First-principles data

[DFT (PBEsol)] a single Co adatom on Mo(110) with Zn in a quarter of its top layer (remark: the same calculation in r2SCAN+rVV10 missed its lab check on metal adatoms; the added element's arrangement is assumed): Eb of the adatom relative to the free atom (negative = bound) = -5.052 eV
[DFT (PBEsol)] isolated W adatom on Cu(111) under 3% biaxial compressive strain (remark: the same calculation in r2SCAN+rVV10 missed its lab check on metal adatoms): Eb of the adatom relative to the free atom (negative = bound) = -3.547 eV